formula; space group; case; method; remark; result
HF-modified wurtzite ZnO(10-10) (6.0 molecules/nm² adsorbed on the clean surface); -; periodic surface cell, 1.34 nm² in area; r2SCAN+rVV10; "a rebuilt layer, which a real surface needn't reach; from a provisional projection"; "mean ICOHP of the intact Zn–O back bonds before modification, for surface Zn bonded to 1 F of the added atoms -2.12 eV; ⟨ICOHP⟩ of intact Zn–O backbonds, after modification, surface Zn with 1 added F -2.07 eV"
WF6 on the bare (110) surface of rutile SnO2; -; molecular adsorption, coverage 0.78 nm⁻²; r2SCAN+rVV10; partly dissociated, with a bond stretched by over 18%; "min. d(F–Sn), adsorbate F to surface Sn 2.01 Å; min. d(W–O), adsorbate W to surface O 1.98 Å; maximum change in W–F bond length upon adsorption 0.415 Å"
amorphous InGaZnO4 of low density (4.75 g/cm³); -; "In atom (neighbours O at 2.04, 2.09, 2.09 and 2.52 Å; H at 1.75 Å; nearest metal Zn at 3.05 Å; 1.75 Å from the defect) at an O vacancy holding two H (charge 0; as two H on metals; the missing O was bonded to 1 In, 1 Ga and 1 Zn; nearest metals Ga at 2.0 Å, Zn at 2.2 Å, In at 2.2 Å, Ga at 3.0 Å and Zn at 3.7 Å)"; LAK on r2SCAN geometries; "such values missed their lab check, which had only other elements; a learned potential made the glass"; "indium-115 quadrupolar coupling C_Q -283 MHz; asymmetry ηQ of the quadrupole coupling tensor 0.59"
SiO2/Si(001) interface (model 2); -; Si dangling bond (backed by three Si, a centre of the Pb family) near the interface, 1.2 Å into the Si from interface 2, total charge 0, reaction: Si• + H2 → Si-H + H; HISS; "one path at one site in one model; the released atom ends up bonded, not free; the same calculation in HSE06 missed its lab check"; "EIS − E(DB⁰) − E(H2, gas) 0.31 eV; saddle-point energy relative to the neutral dangling bond and H2 at infinite separation 0.94 eV; energy of the reaction-path end point relative to the neutral dangling bond and H2 at infinite separation 0.18 eV; energy of the separated products relative to the separated reactants 1.07 eV"
molecular O2 at an interstitial site in a-In2O3; -; mean over sites beside voids; HISS; "a learned potential made the glass; not checked against measurements, and a related check on crystals missed"; "charge-state transition level (0/2−) under the CBM 0.71 eV; charge-state transition level (0/1−) under the CBM 0.86 eV; charge-state transition level (1−/2−) under the CBM 0.55 eV"
IrAl; Pm-3m, cubic; F at a vacancy trap on the Al sublattice, F coordination: 8 Ir + 6 Al, vacancy E_f included, F ref.: HF with H2 evolved, Al ref.: pure element; r2SCAN+rVV10 on rescaled r2SCAN geometries; "not checked against measurements; the real crystal is probably full of vacancies, unlike this ideal one"; "heat of solution without zero-point correction 4.23 eV; solution energy including r2SCAN zero-point energy 4.16 eV"
a parallel bilayer of WSe2 sliding from AbA BcB to AbA CaC stacking; -; under a vertical pressure of 8 GPa, sites lettered from the bottom, anions in capitals; r2SCAN+rVV10; not checked against measurements; "2D stiffness coefficient C11 of a single layer 132.2 N/m; 2D stiffness coefficient C12 of a single layer 25.9 N/m"
cubic boron nitride; -; Sb_{B}, N_defect = 1e20 cm^-3, charge state +2, free-carrier scattering omitted; HSE06 (partly with r2SCAN force constants) + T-matrix and Boltzmann transport; "the same calculation in r2SCAN missed its lab check on dopants that give free carriers; from a small supercell, whose images affect the defect strongly"; "⟨τph-def⁻¹⟩ at 3 THz (mass difference only) 2.6 ns⁻¹; ⟨τph-def⁻¹⟩ at 4 THz (mass difference only) 13 ns⁻¹; ⟨τph-def⁻¹⟩ at 6 THz (mass difference only) 560 ns⁻¹; ⟨τph-def⁻¹⟩ at 8 THz (mass difference only) 280 ns⁻¹; ⟨τph-def⁻¹⟩ at 12 THz (mass difference only) 69 ns⁻¹; ⟨τph-def⁻¹⟩ at 16 THz (mass difference only) 58 ns⁻¹"
SnS-structured monolayer SnSe; -; at +4% strain along the armchair axis with the other axis held, uniform polarization reversal at fixed lattice; HSE06 on r2SCAN+rVV10 geometries; "not checked against measurements; not at this method's own saddle"; ferroelectric switching barrier 120.76 meV per 4-atom cell
(100) 180° DW in the tetragonal phase of PbTi0.917Zr0.083O3; -; 180-site random alloy, single realization; HSE06 on r2SCAN+rVV10 geometries; "not checked against measurements; the walls aren't all flat; may not be converged with the cell's length"; average barrier to domain-wall displacement by one step with the wall constrained to stay planar 124 mJ/m²
clean (0001) surface of ruthenium; -; "reaction HfCl4 → HfCl3* + Cl* at a full inhibitor layer of N,N-dimethylaniline (bound by PhNMe2 → C8H10N* + ½ H2; 1.9 per nm²), less one molecule per cell,, 1.57 nm² of surface per supercell"; r2SCAN+rVV10; "not checked against measurements; from a constrained structure, not a true saddle"; "transition-state energy referenced to the reactants at infinite separation -3.25 eV; transition-state energy relative to the adsorbed state 0.06 eV; ETS(inhibited) − ETS(uninhibited), each at its best site -0.43 eV"
perovskite-phase SrTiO3 with Ge occupying 1 of the Ti sites in 4 formula units; -; space group P4/m, zero stress; r2SCAN+rVV10; not checked against measurements; "mean strontium–ligand distance 2.731 Å; minimum Sr bond distance d_min 2.665 Å; effective number of neighbours coordinating strontium 11.8; maximum strontium offset with respect to its site in the ideal structure 0.02 Å; mean germanium–ligand distance 1.904 Å; minimum Ge bond distance d_min 1.902 Å"
wurtzite Zn0.67Mg0.33O with Sn on 2.08% of the cation sites and compensating vacancies on 2.08% of the cation sites; -; stress-free, one quasi-random Zn30Mg16SnO48 cell; r²SCAN; the same calculation in r2SCAN+rVV10 missed its lab check; "high-frequency dielectric constant perpendicular to the c axis 3.64; high-frequency relative permittivity ε∞ along c 3.73"
gaseous CoCp(C2H4)2⁺; -; doublet, cation of: (cyclopentadienyl)bis(ethylene)cobalt; B2GP-PLYP-D3(BJ)//ωB97X-D3(BJ); spin-contaminated; change in electronic energy from doublet to quartet 0.56 eV
amorphous Al2O3 with 7.2 OH per nm²; -; "reaction O-H* + AlMe3 → O-AlMe2* + CH4 (AlMe3 = trimethylaluminium) at a full inhibitor layer of (dimethylamino)trimethylsilane (bound by SiMe3(NMe2) + H* → SiC3H9* + C2H7N; 2.7 per nm²), less one molecule per cell,, 1.11 nm² cell, gas at 10 Pa"; transition-state theory on optB88-vdW//r2SCAN+rVV10; "not checked against measurements; one patch of a glass that a learned potential made; the slab has a lower form; with estimated vibrations"; "kB T² d ln k/dT for the reaction from the adsorbed state at 250 °C 0.20 eV; log10 of the rate constant from the adsorbed state in s⁻¹ at 250 °C 11.2; log10 of the reverse rate constant in s⁻¹ at 250 °C -7.9; Ea,des of the gaseous product at 250 °C (Arrhenius) 0.24 eV; log10 k in s⁻¹ for the product desorption step at 250 °C 10.8; log10 γ (γ = reaction probability per collision) at 250 °C 0.0"
dried amorphous SiO2, with strained, exposed Si and 1.4 free OH per nm²; -; "O atom (bonded to H and O, and to Si of the surface; donating an H bond to O) of intact adsorbed H2O2, coverage 0.69 per nm²"; HSE06 ΔSCF on r2SCAN+rVV10 geometries; "its lab check passed, but had no case like this; one small patch, and a learned potential made the glass; the surface is metastable, as it has a lower form; less sure, as electrons probably drifted into a level that the hole pulls down"; "O 1s binding energy (referenced to the vacuum level of the adsorbate-free surface, calibrated to one measured line) 541.73 eV; XPS chemical shift of O 1s from the substrate component 3.57 eV"
4H-carborundum; P63mc, hexagonal; Cr_{Si}, 4H structure, hexagonal Si lattice site, charge-neutral, spin moment 2 μB, orientation-averaged; PBEsol (partly with r2SCAN force constants) + T-matrix and Boltzmann transport; "the same calculation in r2SCAN missed its lab check; leaves out scattering by the defect's spin or reorientation; from a small supercell, whose images affect the defect strongly"; "defect density threshold for 10% suppression of κph at T = 300 K 7.3e+18 per cm³; defect density threshold for 50% suppression of κph at T = 300 K 1.4e+20 per cm³"
Si28B6P4O75 glass (a borophosphosilicate with Si, B and P in the atomic proportions 14:3:2); -; one Kr atom, lowest-energy interstitial site of one cell, centre 2.9 Å from the nearest pristine host atom, shortest contact with the host Kr···O 3.12 Å; r2SCAN+rVV10; "not checked against measurements; the glass is a bond-switching model"; "solution energy (relative to the free gas, negative if bound) -0.15 eV; zero-point energy (ZPE) contribution to the energy of solution 0.01 eV"
CH3NH2 adsorbed on Al/Rh-terminated RhAl(110); -; -; rev-vdW-DF2; -; "adsorption zero-point energy difference, adsorbed minus free state 0.08 eV; net Bader charge of the adsorbate -0.07 e; adsorption-induced work function change at a coverage of one adsorbate per 1.01 nm² -0.97 eV; harmonic ν_max of the adsorbate 3357 cm⁻¹"
β-gallium sesquioxide; C2/m, monoclinic; interstitial P diffusion, path: the lowest for long-range travel along one line, charge +3; GGA-PBEsol; not checked against measurements; "Em 1.72 eV; volume of migration, defined as +∂Em/∂p -8.6 Å^3; dE_m/dε for in-plane biaxial strain, (001) plane (ε > 0 in tension) 215 meV/%; slope of the hopping barrier versus tensile strain for uniaxial loading along [100] 25 meV/%"
Al(N(CH3)3) adsorbed on Al-terminated θ-CuAl2(001); -; -; optB88-vdW//rev-vdW-DF2; the same calculation in rev-vdW-DF2 missed its lab check; formation energy (reference phases: Al(s), CH4(g), NH3(g), H2(g)) 1.77 eV
gas-phase reaction SiFI3 → SiFI + I2; -; -; ωB97M(2)//PBE0-D3(BJ); not checked against measurements; reaction enthalpy at 298 K 282.2 kJ mol⁻¹
rutile TiO2/SiO2 (101) superlattice; -; period of 1 + 3 cation planes, relaxed to zero stress, P21, referred to the parent rutile axes; LDA; "not checked against measurements; functionals disagree on how polar it is; undoped rutile TiO2 comes out much too soft"; "average polar shift of Ti in the a direction 0.000 Å; polar displacement parallel to b averaged over titanium sites 0.116 Å; polar displacement parallel to c averaged over titanium sites 0.000 Å"
gas-phase DI channel e⁻ + SbFCl → 2e⁻ + SbCl⁺ + F; -; -; B2GP-PLYP-D3(BJ)//ωB97X-D3(BJ); not checked against measurements; thermochemical onset at 0 K 12.67 eV
pristine copper (111) substrate; -; "O atom (in C5MoO5; bonded to C; one of 5 alike) of the adsorbed product of the step Mo(CO)6 → Mo(CO)5* + CO*, areal coverage of 1.14 per square nanometer"; RPBE ΔSCF on r2SCAN+rVV10 geometries; "its lab check passed, but had no case like this; the product may have lower forms"; O 1s binding energy (referenced to the Fermi level, calibrated to one measured line) 532.30 eV
cadmium(II) telluride (CdTe); F-43m, cubic; Mg substituting for Cd at the Cd core of a 30° Shockley partial, Burgers vector 1/6⟨112⟩, line along ⟨110⟩, glide plane (111), core structure: glide set, unreconstructed, one defect per 18.5 Å of line; dielectric-dependent r2SCAN hybrid on r2SCAN geometries; "the same calculation in r2SCAN missed its lab check in Si; only the best place tried, as it's hardly bound or is repelled"; dislocation binding energy of the defect with charge 0, positive if attractive 0.01 eV
amorphous phase of In-Ga-Zn-O with 10:1:1 cation stoichiometry; -; O atom (bonded to 3 In at 2.05 to 2.15 Å), pristine, quenched model 1; r²SCAN; "such values missed their lab check; a learned potential made the glass"; "¹⁷O quadrupolar coupling constant C_Q 3.56 MHz; asymmetry ηQ of the quadrupole coupling tensor 0.68"
a-GaZnO (Ga:Zn = 1:5); -; "H atom (neighbours Zn at 1.78 Å (which has 3 O), Zn at 1.83 Å (3 O), Zn at 1.93 Å (3 O); nearest O at 2.91 and 2.98 Å) at an O vacancy holding one H (charge +1; as H on metal; the missing O was bonded to 4 Zn; nearest metals Zn at 1.8 Å, Zn at 1.9 Å, Zn at 1.9 Å, Zn at 2.7 Å and Ga at 3.8 Å)"; r²SCAN; "such values missed their lab check, which had only other elements; a learned potential made the glass"; "²H quadrupole coupling constant C_Q -0.036 MHz; asymmetry ηQ of the quadrupole coupling tensor 0.24"
the reaction Sc(Cp)* + H* → Sc* + CpH* on Sc/Si-terminated ScSi(010) (axes c < a < b); -; -; harmonic transition-state theory on rev-vdW-DF2; "this method missed its lab check on barriers; the program warned about an electronic state; the saddle is only one stage's, and another may be higher; DFT didn't follow the whole path"; "lg(kf/s⁻¹) at 200 °C, site-normalised, unit coverages -10.4; lg(kf/s⁻¹) at 300 °C, site-normalised, unit coverages -6.4; lg(kf/s⁻¹) at 400 °C, site-normalised, unit coverages -3.5; log10 of the reverse rate coefficient in s⁻¹ per surface site at 300 °C, for unit coverages of the reacting species 9.7"
a-Si:H (10% H, H12Si108 cell); -; reaction Si-H + H2O → Si-OH + H2 of one molecule with one Si-H bond, at one 1.49 Å bond picked as typical, with the attacked Si bonded to H at 1.49, H at 1.49, Si at 2.34 and Si at 2.36 Å, and the leaving H to 1 Si; PBE0-D3(BJ) on r2SCAN+rVV10 geometries; "barely checked against measurements; a learned potential made the glass; probably about 0.2 eV too low, to judge by coupled cluster on molecules"; energy barrier relative to the most stable pre-reaction complex at the bond 1.06 eV
amorphous phase of In-Ga-Zn-O with 3:1:2 cation stoichiometry; -; "Zn atom (bonded to 4 O; 3.66 Å from the defect) at an O vacancy holding one H (charge +1; as H on metal; the missing O was bonded to 1 In, 1 Ga and 2 Zn; nearest metals Ga at 1.7 Å, In at 2.2 Å, Zn at 2.9 Å, Zn at 3.0 Å and Zn at 3.0 Å)"; LAK on r2SCAN geometries; "such values missed their lab check; a learned potential made the glass; includes a lasting rearrangement of the glass"; ⁶⁷Zn quadrupole coupling C_Q (eQV_zz/h) 17.8 MHz
a-Nb2O5; -; reaction Nb-O + H2O → Nb-OH + H-O of one molecule with one Nb-O bond, pristine network before the molecule arrives, at one representative 1.91 Å bond from the attacked Nb in its NbO5 unit to the leaving O, which bridges 2 Nb at 151°; r2SCAN+rVV10; a learned potential made the glass; "Bader atomic charge Q of the attacked niobium centre 2.70 e; net atomic charge of the leaving O from Bader analysis -1.18 e"